{"formula": "LiFeSn2O6", "sg": "R3, No. 146", "xc": "r²SCAN+rVV10", "remark": "not the ground state", "mh* (harmonic average over directions) [m_0]": 1.903, "largest atomic spin magnetic moment [μ_B]": 4.058}
{"formula": "Cd2BeZnS3Se", "sg": "Pm, No. 6", "xc": "r2SCAN", "mh* (harmonic average over directions) [m_0]": 0.425, "maximum zone-centre vibrational frequency of the computational cell [cm⁻¹]": 484.0, "mixing energy relative to Cd2Zn2S3Se and Cd2Be2S3Se in the Amm2 structure [meV per atom]": 11.81}
{"formula": "Rb2Li2ThO4", "sg": "C2/m, No. 12", "xc": "AM05", "remark": "doubtful", "mh* (harmonic average over directions) [m_0]": 3.215}
{"formula": "YHAt2", "sg": "P63/mmc, No. 194", "xc": "r²SCAN+D3(BJ)", "mh* (harmonic average over directions) [m_0]": 1.057}
{"formula": "KRb3Ag4Se4", "sg": "I4mm, No. 107", "xc": "PBEsol", "mh* (harmonic average over directions) [m_0]": 0.728, "polycrystalline shear modulus in the Voigt-Reuss-Hill approximation [GPa]": 12.78, "Hill-averaged Young's modulus [GPa]": 33.07, "maximum zone-centre vibrational frequency of the computational cell [cm⁻¹]": 144.7, "mixing energy relative to KAgSe and RbAgSe in the P4/nmm structure [meV per atom]": 1.316, "Poisson's ratio from the Hill-averaged bulk and shear moduli": 0.294}
{"formula": "InGa2Al2As5", "sg": "Imm2, No. 44", "xc": "LDA", "mh* (harmonic average over directions) [m_0]": 0.136}
{"formula": "Sr3TaN3", "sg": "Cmcm, No. 63", "xc": "PBEsol", "remark": "doubtful", "mh* (harmonic average over directions) [m_0]": 1.204}
{"formula": "CdAg2ZrS4", "sg": "I-4, No. 82", "xc": "PBEsol", "mh* (harmonic average over directions) [m_0]": 0.993}
{"formula": "HfTiN2O", "sg": "I4mm, No. 107", "xc": "r2SCAN", "remark": "doubtful", "mh* (harmonic average over directions) [m_0]": 0.554}
{"formula": "BaIn2Te2Se2", "sg": "C2, No. 5", "xc": "LDA", "mh* (harmonic average over directions) [m_0]": 0.773, "maximum zone-centre vibrational frequency of the computational cell [cm⁻¹]": 223.3}
{"formula": "PoGa2Te4", "sg": "I4/m, No. 87", "xc": "PBEsol", "mh* (harmonic average over directions) [m_0]": 0.400, "polycrystalline shear modulus in the Voigt-Reuss-Hill approximation [GPa]": 18.92, "Hill-averaged Young's modulus [GPa]": 44.03, "stiffness matrix element C11 [GPa]": 47.85, "stiffness matrix element C12 [GPa]": 1.47}
{"formula": "Sr2PdO4", "sg": "Cmmm", "xc": "SCAN+rVV10", "remark": "doubtful", "mh* (harmonic average over directions) [m_0]": 1.599}